DFT results

transition-state theory on HSE06-D3(BJ)//r²SCAN+rVV10 predicts that the reaction O-H* + MoO2Cl2 → O-MoO2Cl* + HCl at a full inhibitor layer of pinacolborane (bound by HBpin + H* → BC6H12O2* + H2; 2.8 per nm²) on amorphous SiO2 with 4.1 OH per nm² (1.45 nm² cell, gas at 10 Pa) (remark: not checked against measurements; one patch of a glass that a learned potential made; the reference layer relaxed to a lower form; the slab has a lower form; with estimated vibrations) has a log10 of the net rate per site in s⁻¹ at 250 °C, ignoring competing reactions of -13.0, a log10 of the net rate per site in s⁻¹ at 400 °C, ignoring competing reactions of -10.2 and a log10 of the net rate per site in s⁻¹ at 550 °C, ignoring competing reactions of -8.3.

transition-state theory on r²SCAN+rVV10 predicts that the reaction MoCl5 → MoCl4* + Cl* at a full inhibitor layer of butanethiol (bound by BuSH → C4H9S* + ½ H2; 5.7 per nm²) on pristine Ru(0001) (1.57 nm² supercell, gas pressure 10 Pa) (remark: not checked against measurements; each molecule is taken to wait as the bound ion; from a constrained structure, not a true saddle; the adsorbed precursor is ionized, so this holds only at about one per cell; the inhibitors move aside, over an unknown barrier; the top may be a constrained point on the way into the layer; with estimated vibrations) has a log10 of the net rate per site in s⁻¹ at 250 °C, ignoring competing reactions of -6.6, a log10 of the net rate per site in s⁻¹ at 400 °C, ignoring competing reactions of -4.2 and a log10 of the net rate per site in s⁻¹ at 550 °C, ignoring competing reactions of -3.9.

transition-state theory on HSE06-D3(BJ)//r²SCAN+rVV10 gives the reaction Si-H* + Si2Cl6 → Si-Cl* + SiH(SiCl3)Cl2 on Si(100)-2×1:H, with a single H on every dimer atom (1.18 nm² supercell, gas pressure 10 Pa) (remark: r2SCAN+rVV10 missed its lab check on sticking probabilities) a log10 of the net rate per site in s⁻¹ at 150 °C, ignoring competing reactions of -11.1, a log10 of the net rate per site in s⁻¹ at 250 °C, ignoring competing reactions of -9.1, a log10 of the net rate per site in s⁻¹ at 350 °C, ignoring competing reactions of -7.7 and a log10 of the net rate per site in s⁻¹ at 450 °C, ignoring competing reactions of -6.7.

transition-state theory on rev-vdW-DF2//r²SCAN+rVV10 gives the reaction Hf(OiPr)4 → Hf(OiPr)3* + OiPr* (Hf(OiPr)4 = tetraisopropoxohafnium) on bare TiN(100) (1.78 nm² cell, gas at 10 Pa) (remark: this method missed its lab check on sticking probabilities; the product can fall back, so it assumes a further step that takes 1 s; with estimated vibrations) a log10 of the net rate per site in s⁻¹ at 150 °C, ignoring competing reactions of -14.5, a log10 of the net rate per site in s⁻¹ at 250 °C, ignoring competing reactions of -11.8, a log10 of the net rate per site in s⁻¹ at 350 °C, ignoring competing reactions of -10.0 and a log10 of the net rate per site in s⁻¹ at 450 °C, ignoring competing reactions of -8.7.

transition-state theory on optB88-vdW//r²SCAN+rVV10 gives the reaction Mo(NtBu)2(NMe2)2 → C12H29MoN4* + H* (by C-H scission; Mo(NtBu)2(NMe2)2 = bis(tert-butylimido)bis(dimethylamido)molybdenum) on bare Mo(110) (1.54 nm² cell, gas at 10 Pa) (remark: r2SCAN+rVV10 missed its lab check on sticking probabilities; a lower path may exist; with estimated vibrations) a log10 of the net rate per site in s⁻¹ at 150 °C, ignoring competing reactions of 4.0, a log10 of the net rate per site in s⁻¹ at 250 °C, ignoring competing reactions of 4.1, a log10 of the net rate per site in s⁻¹ at 350 °C, ignoring competing reactions of 4.1 and a log10 of the net rate per site in s⁻¹ at 450 °C, ignoring competing reactions of 4.0.

transition-state theory on rev-vdW-DF2//r²SCAN+rVV10 gives the reaction CH3O3S* + H2O → MeSO3H + OH* at a full inhibitor layer of methanesulfonic acid (bound by MeSO3H → CH3SO3* + ½ H2; 6.1 per nm²) on bare W(110) (1.48 nm² cell, gas at 10 Pa) (remark: r2SCAN+rVV10 missed its lab check on layers' densities and losses; a higher saddle may lie on the way; a lower path may exist; includes a rearrangement of the surface; the loss may only thin the layer; the top comes before the co-reactant splits) a log10 of the net rate per site in s⁻¹ at 150 °C, ignoring competing reactions of -11.7, a log10 of the net rate per site in s⁻¹ at 250 °C, ignoring competing reactions of -7.0, a log10 of the net rate per site in s⁻¹ at 350 °C, ignoring competing reactions of -5.2 and a log10 of the net rate per site in s⁻¹ at 450 °C, ignoring competing reactions of -4.3.

transition-state theory on HSE06-D3(BJ)//r²SCAN+rVV10 predicts that the reaction MoF6 → MoF5* + F* at a full inhibitor layer of ethanol (bound by EtOH + OH* → C2H5O* + H2O; 5.4 per nm²), less one molecule per cell, on amorphous Al2O3 with 7.2 OH per nm² (1.11 nm² cell, gas at 10 Pa) (remark: not checked against measurements; one patch of a glass that a learned potential made; other bonds change too; the product can fall back, so it assumes a further step that takes 1 s; the slab has a lower form; with estimated vibrations) has a log10 of the net rate per site in s⁻¹ at 250 °C, ignoring competing reactions of -10.2, a log10 of the net rate per site in s⁻¹ at 400 °C, ignoring competing reactions of -8.2 and a log10 of the net rate per site in s⁻¹ at 550 °C, ignoring competing reactions of -8.0.

transition-state theory on HSE06-D3(BJ)//r²SCAN+rVV10 gives the reaction O-H* + HfCl4 → O-HfCl3* + HCl on β-Si3N4(0001) with 6.0 OH and 6.0 NH per nm² (1.50 nm² cell, gas at 10 Pa) (remark: r2SCAN+rVV10 missed its lab check on sticking probabilities; a lower path may exist; includes a surface proton's move; the slab has a lower form) a log10 of the net rate per site in s⁻¹ at 150 °C, ignoring competing reactions of -7.1, a log10 of the net rate per site in s⁻¹ at 250 °C, ignoring competing reactions of -3.4, a log10 of the net rate per site in s⁻¹ at 350 °C, ignoring competing reactions of -1.7 and a log10 of the net rate per site in s⁻¹ at 450 °C, ignoring competing reactions of -1.5.

transition-state theory on optB88-vdW//r²SCAN+rVV10 gives the reaction BuSH → C4H9S* + H* (by C-H scission; BuSH = butanethiol) on clean NiSi(010) facet (space group No. 62 in the Pnma setting, shortest lattice vector b) (1.13 nm² supercell, gas pressure 10 Pa) (remark: r2SCAN+rVV10 missed its lab check on sticking probabilities; assumes that the H is carried off; the slab has a lower form; with estimated vibrations) a log10 of the net rate per site in s⁻¹ at 150 °C, ignoring competing reactions of -0.1, a log10 of the net rate per site in s⁻¹ at 250 °C, ignoring competing reactions of 0.1, a log10 of the net rate per site in s⁻¹ at 350 °C, ignoring competing reactions of 0.0 and a log10 of the net rate per site in s⁻¹ at 450 °C, ignoring competing reactions of -0.1.

transition-state theory on optB88-vdW//r²SCAN+rVV10 gives the reaction N-H* + RuO4 → N-RuO3(OH)* on AlN(0001), with NH2 on three in four of the top Al atoms and NH3 on the rest (1.00 nm² cell, gas at 10 Pa) (remark: r2SCAN+rVV10 missed its lab check on sticking probabilities; the polar slab has an unscreened field; the product can fall back, so it assumes a further step that takes 1 s) a log10 of the net rate per site in s⁻¹ at 150 °C, ignoring competing reactions of -24.6, a log10 of the net rate per site in s⁻¹ at 250 °C, ignoring competing reactions of -22.4, a log10 of the net rate per site in s⁻¹ at 350 °C, ignoring competing reactions of -20.9 and a log10 of the net rate per site in s⁻¹ at 450 °C, ignoring competing reactions of -19.8.

transition-state theory on optB88-vdW//r²SCAN+rVV10 gives the reaction Hf(NMe2)4 → HfC8H24N4(H)* (in which the surface's O-H bond parts, with what it took from the surface in brackets; Hf(NMe2)4 = tetrakis(dimethylamido)hafnium) at a full inhibitor layer of (diethylamino)trimethylsilane (bound by SiMe3(NEt2) + H* → SiC3H9* + C4H11N; 2.5 per nm²), less one molecule per cell, on a-HfO$_2$ with a surface OH coverage of 6.7 per nm² (1.19 nm² supercell, gas pressure 10 Pa) (remark: not checked against measurements; a product has no bond to the surface, and might desorb; one patch of a glass that a learned potential made; the product can fall back, so it assumes a further step that takes 1 s; with estimated vibrations) a log10 of the net rate per site in s⁻¹ at 150 °C, ignoring competing reactions of -9.8, a log10 of the net rate per site in s⁻¹ at 250 °C, ignoring competing reactions of -11.8 and a log10 of the net rate per site in s⁻¹ at 350 °C, ignoring competing reactions of -13.2.

transition-state theory on rev-vdW-DF2//r²SCAN+rVV10 predicts that the reaction OH* + BuPO3H2 → O2P(OH)Bu* + H2O (BuPO3H2 = butylphosphonic acid) on native oxide of molybdenum, modeled as amorphous MoO$_3$ with 4.1 OH per nm² (1.46 nm² supercell, gas pressure 10 Pa) (remark: this method missed its lab check on sticking probabilities; a higher saddle may lie on the way; no saddle was found; one patch of a glass that a learned potential made; the path is probably at a poor site) has a log10 of the net rate per site in s⁻¹ at 150 °C, ignoring competing reactions of -0.8, a log10 of the net rate per site in s⁻¹ at 250 °C, ignoring competing reactions of 1.8, a log10 of the net rate per site in s⁻¹ at 350 °C, ignoring competing reactions of 1.7 and a log10 of the net rate per site in s⁻¹ at 450 °C, ignoring competing reactions of 1.4.